GaSI in Pca21 by HSE06+D3 => calculated smallest valence-to-conduction band separation at the same k-point 3.26 eV, calculated band-gap energy (incl. SOC) 2.95 eV, ρ 4.35 g/cc, formation energy with respect to competing phases -15 meV/atom; vs experimental value: GaSI (phase not stated): density 3.74 g/cm³
ZnGa3ON3 in P1 by r²SCAN => shear elastic modulus 91 GPa, elastic modulus (E) 235 GPa
K$_6$Au$_2$PbO$_2$ in #227 by HSE => calculated smallest valence-to-conduction band separation at the same k-point 0.83 eV, calculated band-gap energy (incl. SOC) 0.34 eV
zinc-blende BeSe in F-43m by HSE => magnetic moment per atom 0.00 Bohr magnetons per atom
ZrAl in #166 by r²SCAN => ρ 5.14 g/cc, formation energy with respect to competing phases 0 meV/atom, E$_{coh}$ 5.18 eV per atom, DOS(E$_F$) 0.41 per eV per atom; vs experimental value: ZrAl (Cmcm): density 5.02 g/cm³ (X-ray density, Guinier X-ray diffraction)
Zn$_8$Al$_8$BiAs$_7$S$_8$ in #160 by r²SCAN => r2SCAN electronic dielectric constant 7.03
Bi2SbTe3 in P-3m1 by r²SCAN+D4 => Wulff shape elongation 1, ECS flatness 3.33, percentage of total facet area from the dominant form in the equilibrium morphology 61 %, area-weighted mean surface energy from the Wulff construction 0.25 J m⁻², formation energy E$_f$ of 5 nm NPs -0.126 eV per atom, ECS sphericity 0.72
CdZnBe$_2$Te$_4$ in #31 by derived from a search for surface states (r²SCAN+rVV10) (remark: may differ on a face or cut of like energy) => surface-to-bulk band gap ratio (semilocal DFT) 100 %
SmFeC$_2$ in #38 by r²SCAN => shear elastic modulus 93 GPa, elastic modulus (E) 230 GPa
Cs$_6$RbSiAs$_7$S$_{15}$ in #1 by r²SCAN+rVV10 => E$_{form}$ -0.79 eV per atom
Ti2TaIr3 in Pmma by r²SCAN => magnetic moment per atom 0.00 Bohr magnetons per atom
YZrRe3Os in P63mc by r²SCAN => atomic volume 17.8 Å^3/atom
Sc4N3 in R-3m by r²SCAN => ρ 3.94 g/cc, formation energy with respect to competing phases 12 meV/atom, E$_{coh}$ 6.22 eV per atom, DOS(E$_F$) 0.25 per eV per atom
La$_{19}$Ni$_{11}$O$_{40}$ in #1, element: O by r²SCAN+U => surface oxygen vacancy formation energy 2.88 eV
WTeO$_6$ in #74 by r²SCAN+U => bulk modulus 135 GPa
Sc$_5$Hf$_6$N$_{12}$ in #63, (001) surface by r²SCAN => r2SCAN-calculated hydrogen adsorption energy ΔE_H -0.61 eV
LiGa$_3$Al$_2$Te$_2$Se$_6$ in #5 by HSE => calculated smallest valence-to-conduction band separation at the same k-point 1.89 eV, calculated band-gap energy (incl. SOC) 1.75 eV
aluminum telluride (Al$_2$Te$_3$) in #9 by a search for surface states (r²SCAN) => calculated total in-gap energy width of surface states 0.49 eV, calculated energy by which filled surface states extend into the bandgap 0.00 eV, calculated band gap narrowing due to unoccupied surface states 0.49 eV
MS2-lithium monoboride by r²SCAN => atomic volume 11.4 Å^3/atom
PtRhTe$_3$ in #186 by r²SCAN+rVV10 => ρ 9.90 g/cc, formation energy with respect to competing phases 81 meV/atom, E$_{coh}$ 4.25 eV per atom, DOS(E$_F$) 0.42 per eV per atom
TiTaO$_4$ in #109 by r²SCAN => shear elastic modulus 100 GPa, elastic modulus (E) 261 GPa
germanium (Ge) in #12 by r²SCAN+rVV10, for its lowest face => γ$_s$ 0.76 J m⁻², work function Φ 4.53 eV; vs experimental value: Ge (Fd-3m): work function 4.4 eV (300 K)
Zn$_2$Sb(BO$_3$)$_3$ in #15 by r²SCAN+rVV10 => effective mass of electrons 0.66 mₑ
NaSr$_2$Hf$_4$Zn$_{12}$ in #160 by r²SCAN+rVV10 => shear elastic modulus 30 GPa, elastic modulus (E) 74 GPa
PbZrO3 in P21/c by r²SCAN => bulk modulus 48 GPa; vs experimental value: PbZrO3 (Pbam): bulk modulus 102 GPa
Ag$_2$Te$_4$O$_{11}$ in #2 by r²SCANh => calculated energy band gap 2.79 eV
NaSb$_2$Te$_2$ in #71 by r²SCAN+rVV10 => magnetic moment per atom 0.00 Bohr magnetons per atom
TiNb$_3$WOsB$_4$ in #6, (111) surface by r²SCAN => surface energy per unit area 3.27 J m⁻²
chalcopyrite copper aluminum disulfide by the study of doping limits (r²SCAN+rVV10, against HSE06's band edges) => p-type pinning energy relative to the VBM -0.28 eV, CBM energy minus n-type Fermi-level pinning energy 1.47 eV
Y$_2$CClF in #156 by r²SCAN+rVV10 => bulk modulus 77 GPa
ThZnSi$_2$ in #164 by r²SCAN => E$_{form}$ -0.47 eV per atom
indium(III) selenide (In$_2$Se$_3$) in #167 by r²SCAN+rVV10 => magnetic moment per atom 0.00 Bohr magnetons per atom